Computed values

## LaZn2Sb2 [P-3m1]
r2SCAN+rVV10 results
elastic constant C11: 92.4 GPa
elastic constant C12: 48.8 GPa
elastic constant C13: 44.8 GPa
elastic constant C33: 88.8 GPa
elastic constant C44: 32.0 GPa
elastic constant C14: 13.9 GPa

## Hf3Pd12Zn [P4/mmm]
DFT-r2SCAN results
elastic constant C11: 262 GPa
elastic constant C12: 145 GPa
elastic constant C13: 149 GPa
elastic constant C33: 247 GPa
elastic constant C44: 103 GPa
elastic constant C66: 99.4 GPa